DFT results

YPtSb (F-43m) by r2SCAN+rVV10 => energy of formation -1.3 eV/atom